Simulation summary

Calculations on vanadium (V, which isn't a vacancy) on Si's site in α-quartz SiO2 [P3221] (charge 0, spin 1/2, about C2 symmetry, nucleus: O with 2 Si at 1.61 to 1.62 Å, 3.55 Å from the atom with the most spin, mean of 2 alike) with DD-PBE0 on HSE06 geometries yield an isotropic ¹⁷O hyperfine coupling a of -0.65 MHz, an axial ¹⁷O hyperfine coupling b (A∥ = a + 2b) of -0.28 MHz, a quadrupole coupling eQVzz/h of ¹⁷O of -5.56 MHz and a net spin on the atom (in its Voronoi cell) of 0.000 electrons.
With HSE06, we obtain for Cr on Hf's site in monoclinic HfO2 [P21/c] (charge -1, spin 3/2, about C1 symmetry, nucleus: O with 1 Cr at 2.04 Å and 2 Hf at 2.05 to 2.12 Å, 2.04 Å from the atom with the most spin) an isotropic ¹⁷O hyperfine coupling a of 3.77 MHz, an axial ¹⁷O hyperfine coupling b (A∥ = a + 2b) of 1.28 MHz, a quadrupole coupling eQVzz/h of ¹⁷O of -2.67 MHz, a field-gradient asymmetry η of 0.45, a net spin on the atom (in its Voronoi cell) of 0.011 electrons and a net s spin on the atom (in its PAW sphere) of -0.002 electrons.